DFT results

detailed balance with unit sticking on r²SCAN+rVV10//rev-vdW-DF2 run on atomic I adsorbed on Al-terminated NiAl(100) (remark: the same calculation in rev-vdW-DF2 missed its lab check on binding energies) finished: log10(k_des/s⁻¹) at 200 °C = -22.7, log10(k_des/s⁻¹) at 300 °C = -16.3, log10(k_des/s⁻¹) at 400 °C = -11.8
detailed balance with unit sticking on rev-vdW-DF2 run on Al(hfac)Cl2 adsorbed on Al/Cu-terminated θ-CuAl2(101), hfac: hexafluoroacetylacetonate (remark: this method missed its lab check on binding energies; the surface itself rearranges) finished: log10(k_des/s⁻¹) at 200 °C = 1.3, log10(k_des/s⁻¹) at 300 °C = 4.3, log10(k_des/s⁻¹) at 400 °C = 6.4
detailed balance with unit sticking on rev-vdW-DF2 run on CH3F adsorbed on Al/Cu-terminated η2-CuAl(001) (axes b < c < a) (remark: this method missed its lab check on binding energies) finished: log10(k_des/s⁻¹) at 200 °C = 11.6, log10(k_des/s⁻¹) at 300 °C = 12.0, log10(k_des/s⁻¹) at 400 °C = 12.4
detailed balance with unit sticking on optB88-vdW//rev-vdW-DF2 run on Al(dmap)(CH3)2 adsorbed on Al-terminated Ni2Al3(10-11), dmap: 1-dimethylamino-2-propoxide (remark: the same calculation in rev-vdW-DF2 missed its lab check on binding energies) finished: log10(k_des/s⁻¹) at 200 °C = 1.1, log10(k_des/s⁻¹) at 300 °C = 4.1, log10(k_des/s⁻¹) at 400 °C = 6.1
detailed balance with unit sticking on r²SCAN+rVV10//rev-vdW-DF2 run on CHCOH adsorbed on Rh(100) (remark: the same calculation in rev-vdW-DF2 missed its lab check on binding energies) finished: log10(k_des/s⁻¹) at 200 °C = -27.6, log10(k_des/s⁻¹) at 300 °C = -19.7, log10(k_des/s⁻¹) at 400 °C = -14.1